DFT results

Q: What does PBEsol give for Si substituting for Ge in Y3NiAl3Ge2 (P31m) (1 in 6)?
A: The near-Fermi-level density of states (DOS, window half-width ≈ 0.4 eV) is 0.443 states/eV per atom.

Q: What does PBEsol give for gallium-site aluminum in YScCu₂Ga₂ (P3̄m1) (on 1 of 12 sublattice sites)?
A: The near-Fermi-level density of states (DOS, window half-width ≈ 0.4 eV) is 0.572 states/eV per atom.

Task: estimate the optB88-vdW result for HfPd₅Cu₂ (C2/m).
Answer: near-Fermi-level density of states (DOS, window half-width ≈ 0.4 eV) 0.270 states/eV per atom

Task: estimate the r2SCAN+SOC result for a neutral aluminum interstitial in Sc₃ZnAl₃Ge₂ (P31m) (cell size N_atoms = 27).
Answer: near-Fermi-level density of states (DOS, window half-width ≈ 0.4 eV) 0.435 states/eV per atom

Q: What does SCAN give for Hf₅NbB₄ (P4/m)?
A: The near-Fermi-level density of states (DOS, window half-width ≈ 0.4 eV) is 0.706 states/eV per atom.

Task: estimate the optB88-vdW result for iron-site gold in Fe₂Al₃Si (Fd3̄m) (on 1 of 8 sublattice sites).
Answer: near-Fermi-level density of states (DOS, window half-width ≈ 0.4 eV) 0.552 states/eV per atom, electron spin polarization in an energy window around EF -2.71 %, net spin magnetization integrated over the cell 0.685 μB and largest local spin magnetic moment μ_spin 0.148 μB

Task: estimate the HISS result for boron-site phosphorus (3-fold site) in TaMn₂B₄ (Immm) (on 1 of 20 sublattice sites).
Answer: near-Fermi-level density of states (DOS, window half-width ≈ 0.4 eV) 0.190 states/eV per atom, electron spin polarization in an energy window around EF 5.04 %, net spin magnetization integrated over the cell 29.18 μB and largest local spin magnetic moment μ_spin 3.232 μB

Task: estimate the HISS result for aluminum-site germanium in Co₃PtAl₄ (P4/mmm) (on 1 of 16 sublattice sites).
Answer: near-Fermi-level density of states (DOS, window half-width ≈ 0.4 eV) 0.197 states/eV per atom

Task: estimate the PBEsol result for Ni4Zn (R-3m).
Answer: near-Fermi-level density of states (DOS, window half-width ≈ 0.4 eV) 1.285 states/eV per atom, electron spin polarization in an energy window around EF -44.80 % and largest local spin magnetic moment μ_spin 0.600 μB

Task: estimate the r2SCAN result for palladium-site indium in Co₃Pt₂Pd₂Ni (P4̄m2) (on 1 of 8 sublattice sites).
Answer: near-Fermi-level density of states (DOS, window half-width ≈ 0.4 eV) 0.830 states/eV per atom, electron spin polarization in an energy window around EF -65.90 %, net spin magnetization integrated over the cell 33.1 μB and largest local spin magnetic moment μ_spin 2.202 μB

Task: estimate the r2SCAN result for scandium-site zirconium (16-fold site) in Sc₃Pt₇Si₄ (P1̄) (on 1 of 6 sublattice sites).
Answer: near-Fermi-level density of states (DOS, window half-width ≈ 0.4 eV) 0.470 states/eV per atom

Q: What does OFR2 give for silicon-site bismuth in Mn5Si3-type Y₅Si₃ (on 1 of 12 sublattice sites)?
A: The near-Fermi-level density of states (DOS, window half-width ≈ 0.4 eV) is 0.628 states/eV per atom.

Q: What does r2SCAN give for PtInF₆ (P1̄)?
A: The near-Fermi-level density of states (DOS, window half-width ≈ 0.4 eV) is 0.327 states/eV per atom.

Task: estimate the TM result for Cd4SnS4Se (R3m).
Answer: near-Fermi-level density of states (DOS, window half-width ≈ 0.4 eV) 0.081 states/eV per atom

Task: estimate the AM05 result for a neutral B vacancy in α-MoB2 (P6/mmm) (24-atom cell) (remark: doubtful: the average over energy may be far from the value at the Fermi level itself, and can even change the other way).
Answer: near-Fermi-level density of states (DOS, window half-width ≈ 0.4 eV) 0.457 states/eV per atom

Q: What does GAM give for tantalum-site scandium in TaFe₄Zn (F4̄3m) (on 1 of 4 sublattice sites)?
A: The near-Fermi-level density of states (DOS, window half-width ≈ 0.4 eV) is 0.907 states/eV per atom, the electron spin polarization in an energy window around EF is -43.99 %, the net spin magnetization integrated over the cell is 34.93 μB and the largest local spin magnetic moment μ_spin is 2.484 μB.

Task: estimate the r2SCAN result for strontium-site lanthanum in SrRhAs (P6₃/mmc) (on 1 of 8 sublattice sites).
Answer: near-Fermi-level density of states (DOS, window half-width ≈ 0.4 eV) 0.750 states/eV per atom

Q: What does TASK give for Zr₂SnWS₆Se₂ (Cm)?
A: The near-Fermi-level density of states (DOS, window half-width ≈ 0.4 eV) is 0.324 states/eV per atom.

Task: estimate the HSEsol result for aluminum-site gallium (6-fold site) in Ti₆Al₇ (R3̄m) (on 1 of 28 sublattice sites).
Answer: near-Fermi-level density of states (DOS, window half-width ≈ 0.4 eV) 0.381 states/eV per atom

Task: estimate the r2SCAN result for magnesium-site copper (next to 9 In and 3 Mg) in Mg₄In₃ (P6₃/m) (on 1 of 16 sublattice sites).
Answer: near-Fermi-level density of states (DOS, window half-width ≈ 0.4 eV) 0.366 states/eV per atom

Q: What does LDA give for Ir₃S₂Te₄ (C2/m)?
A: The near-Fermi-level density of states (DOS, window half-width ≈ 0.4 eV) is 0.231 states/eV per atom.

Task: estimate the HSE06 result for Zn substituting for Ni in RuCoNi (I4mm) (1 in 9) (remark: doubtful: the result may owe much to the strain of another method's geometry).
Answer: near-Fermi-level density of states (DOS, window half-width ≈ 0.4 eV) 0.422 states/eV per atom, electron spin polarization in an energy window around EF -4.75 %, net spin magnetization integrated over the cell 36.89 μB and largest local spin magnetic moment μ_spin 2.107 μB

Q: What does HSEsol give for Zr₃IrN (Cmcm)?
A: The near-Fermi-level density of states (DOS, window half-width ≈ 0.4 eV) is 0.401 states/eV per atom.

Task: estimate the PBEsol result for silicon-site bismuth (site 1 of 3) in Co₆HfZr₂Si₆ (I4/mmm) (dopant: Bi, 16.7%).
Answer: near-Fermi-level density of states (DOS, window half-width ≈ 0.4 eV) 0.679 states/eV per atom